GGA-PBE run on monoclinic Co2AuBi (No. 4), external pressure of 4 GPa finished: average DOS within approximately ±0.2 eV of the Fermi level = 1.125 states/eV per atom, spin polarization near the Fermi level = -54.15 %, maximum atom-resolved spin moment = 1.603 Bohr magnetons
GGA-PBEsol run on hexagonal Co3Ge2 (No. 187), ε_[0001] = +1.5%, uniaxial finished: average DOS within approximately ±0.2 eV of the Fermi level = 0.988 states/eV per atom, spin polarization near the Fermi level = -34.78 %, maximum atom-resolved spin moment = 0.797 Bohr magnetons, strain energy = 2.761 meV atom⁻¹, uniaxial stress (tension positive) = 4.504 GPa
GGA-PBE run on CsCl-type ZnEr finished: average DOS within approximately ±0.2 eV of the Fermi level = 2.385 states/eV per atom, ⟨v_F⟩ = 1.302 10⁵ m/s, spin polarization near the Fermi level = -72.57 %, maximum atom-resolved spin moment = 2.458 Bohr magnetons
LAK run on tetragonal W2HfCN2 (No. 139) finished: average DOS within approximately ±0.2 eV of the Fermi level = 0.361 states/eV per atom
GGA-PBE run on WReS3Se, ultrathin sheet, uniaxial ΔL/L_0 = -3% along the in-plane direction orthogonal to a shortest lattice vector finished: average DOS within approximately ±0.2 eV of the Fermi level = 0.607 states/eV per atom, strain energy = 8.054 meV atom⁻¹, 2D uniaxial stress σ (positive in tension) = -2.203 N/m
GGA-PBEsol run on orthorhombic ordered Si0.5Sn0.5 (No. 40) finished: average DOS within approximately ±0.2 eV of the Fermi level = 0.104 states/eV per atom
GGA-PBE run on tetragonal NbMoRu6 (No. 123), biaxially strained by +2% in the (001) plane finished: average DOS within approximately ±0.2 eV of the Fermi level = 1.101 states/eV per atom, strain energy = 13.10 meV atom⁻¹, half-trace of the in-plane stress tensor (compression negative) = 7.073 GPa
GGA-PBE run on trigonal Pb4C3Ge (No. 156) finished: average DOS within approximately ±0.2 eV of the Fermi level = 0.287 states/eV per atom